First-principles data

holmium-doped HfO2 in the polar Pca2_1 phase, Ho on 6.25% of cation sites with compensating V_O on 1.56% of O sites (unstressed, one Hf30Ho2O63 special quasi-random structure, single-domain, long axis labelled 1, positive 3 along the polarization relative to the fluorite parent phase) was studied in GGA-PBEsol (remark: not checked against measurements), where its stiffness coefficient C11 equals 371 GPa, its stiffness coefficient C22 equals 380 GPa, its stiffness coefficient C33 equals 376 GPa, its stiffness coefficient C23 equals 128 GPa, its stiffness coefficient C13 equals 118 GPa and its stiffness coefficient C12 equals 149 GPa. Ni(CH2CHCH2)2* dissociation to Ni(CH2CHCH2)* and CH2CHCH2* on Al–Ni-terminated NiAl(110) with an adlayer of 12.8 Al atoms nm⁻² (0.94 nm² surface supercell) was studied in rev-vdW-DF2 (remark: this method missed its lab check on clean surfaces' barriers; the surface itself rearranges; it binds differently on the clean surface), where its ETS(covered) − ETS(clean), both relative to the gas phase equals -1.11 eV. the aqueous cleavage of the Si-O bond of SiF-O at a corner of the cube Si8O12, whose other corners bear H (a cluster model of SiO2) by HF2⁻ (3 added explicit waters, c(etchant) = 1 mol/L, associative path instead of the lowest path located) was studied in ωB97M-V/C-PCM//B3LYP-D4 (remark: this method missed its lab check), where its activation free energy at 25 °C (largest rise from the reactants or any earlier minimum) equals 58.8 kJ mol⁻¹. SiHI2 on Si-terminated tetragonal WSi2(112) in the presence of preadsorbed bromine (6.4 × 10¹⁴ atoms/cm²) (1.24 nm² surface supercell) was studied in rev-vdW-DF2 (remark: this method missed its lab check on clean surfaces; the surface itself rearranges; the layer rearranges into a higher form than its reference, and a lower one may exist; the layer has a lower arrangement that the search missed), where its E_form (ref. HI(g), SiH4(g), H2(g)) equals -1.50 eV. gaseous HfF(NMe2)3 (name: tris(dimethylamido)fluorohafnium) was studied in binary-encounter-Bethe (BEB) theory on G0W0 levels//ωB97X-D3(BJ) (remark: not checked against measurements), where its total ionisation cross section σ_ion for 10 eV electrons equals 0.797 Å², its total ionisation cross section σ_ion for 12 eV electrons equals 1.99 Å², its total ionisation cross section σ_ion for 15 eV electrons equals 4.72 Å², its total ionisation cross section σ_ion for 20 eV electrons equals 11.5 Å², its total ionisation cross section σ_ion for 30 eV electrons equals 21.4 Å² and its total ionisation cross section σ_ion for 50 eV electrons equals 29.6 Å². Within r2SCAN+rVV10, HF-covered rutile SnO2(110) (1.6 HF/nm², initially bare) (surface unit cell of 1.29 nm²) (remark: sensitive to the slab's thickness) is found to have a valence band edge of the top half of the slab, referenced to the vacuum level of -7.99 eV and a local LUMO energy in the slab's upper half (vacuum level as zero) of -6.41 eV. a single Ni adatom on Cu(100) under 3% of biaxial tension was studied in transition-state theory on RPBE with r2SCAN+rVV10's prefactor (remark: not checked against measurements; the prefactor is assumed, and may be tenfold off), where its adatom-surface atom exchange rate per path at 25 °C equals 1.4e+06 s⁻¹, its adatom-surface atom exchange rate per path at 100 °C equals 2.8e+07 s⁻¹, its adatom-surface atom exchange rate per path at 250 °C equals 8.6e+08 s⁻¹ and its adatom-surface atom exchange rate per path at 400 °C equals 5.8e+09 s⁻¹. Within r2SCAN+rVV10 on rescaled r2SCAN geometries, the V_Rh–Cl complex in rhodium silicide (Pnma, #62) (Cl coordinated by 4 Si and 1 Rh, vacancy formation energy included, Cl from HCl releasing H2, removed Rh referenced to elemental Rh) (remark: not checked against measurements) is found to have an energy of solution ΔE_sol (ZPE not included) of 5.01 eV and a ZPE-corrected solution energy (ZPE from r2SCAN) of 5.02 eV. An In atom (bonded to 5 O; 3.93 Å from the defect) at interstitial H (charge -1; as H on metal; nearest metals Zn at 1.7 Å, In at 1.9 Å, Zn at 2.2 Å, Zn at 3.3 Å and Zn at 3.3 Å) in amorphous In-Ga-Zn oxide (In:Ga:Zn = 5:1:6) was studied in r²SCAN (remark: not checked against measurements; a learned potential made the glass; usually not the lowest form at this charge; without the cell's charged background, about 0.2 eV higher per unit of positive charge; with the core hole its sign may differ), where its initial-state contribution to the In 1s binding energy shift from the average over In atoms in the defect-free film equals 0.15 eV and its In 1s BE shift (initial state only, same atom, defective minus pristine) equals -0.17 eV. Within HSE, Pb_{Hf} in monoclinic hafnium oxide (P21/c, #14) (charge +1, spin 1/2, about C1 symmetry, nucleus: Hf with 7 O at 2.04 to 2.22 Å, 2.17 Å from the atom with the most spin) (remark: the isotropic part lacks core polarization) is found to have a principal component of A(¹⁷⁷Hf) with the smallest absolute value of -15.0 MHz, a principal component of A(¹⁷⁷Hf) with the second-largest magnitude of -15.8 MHz and a principal component of A(¹⁷⁷Hf) with the largest absolute value of -17.5 MHz. Within CCSD(T)//ωB97X-D3(BJ), the gas-phase dissociative ionization e⁻ + NiCpF → NiCp + F⁺ + 2 e⁻ (remark: not checked against measurements) is found to have a thermochemical reaction threshold ΔE(0 K) of 22.57 eV. Within r2SCAN-D4//ωB97X-D3(BJ), the gas-phase dissociative ionization e⁻ + Hf(NMe2)(OEt) → Hf(OEt) + NMe2⁺ (rearranged) + 2 e⁻ (remark: not checked against measurements) is found to have a thermochemical reaction threshold ΔE(0 K) of 9.59 eV. The reaction O-ZnMe* + H2O → O-Zn(OH)* + CH4 (co-reactant's ligand exchange; following O-H* + ZnMe2 → O-ZnMe* + CH4; the grafted Zn is bonded to two O of the surface) on amorphous InGaZnO4 with 6.9 OH per nm² (1.16 nm² cell) was studied in r2SCAN+rVV10 (remark: one patch of a glass that a learned potential made), where its top of the slab's occupied states referenced to vacuum before the step equals -6.03 eV, its lowest unoccupied eigenvalue of the slab prior to the step (E_vac = 0) equals -4.20 eV and its out-of-plane dipole moment change per cell from the starting surface to the transition state (outward positive) equals 0.69 e Å. Within RPBE on r2SCAN geometries, Rh_{Al} in Ta2AlC (P63/mmc, #194) (remark: not checked against measurements) is found to have a defect formation energy of dissolved Rh, chemical potentials fixed by bulk Rh and bulk Al of 0.21 eV. Within r2SCAN with HSE06 band edges, interstitial Mg in Ga3AlP4 (P-43m) (an ordered alloy) (remark: a further charge may be stable; a lower state may be missing) is found to have a highest stable defect charge state of 2 e and a lowest value of q among the stable charge states of 0.00 e. Within GGA-PBEsol, the band of the O-H stretch of hydrogen-bonded OH bonded to Si (one mode per cell) at the reacting site before the step O-MoCl3(OH)* + H2O → O-MoCl2(OH)2* + HCl (earlier: MoCl5 binds at O-H and loses Cl as HCl, then H2O replaces the grafted group's Cl with OH, releasing HCl) on α-cristobalite SiO2(101) with 4.9 single silanols per nm² (1.6 nm² cell) (remark: such values missed their lab check in r2SCAN+rVV10) is found to have a harmonic frequency ω of 3387 cm-1.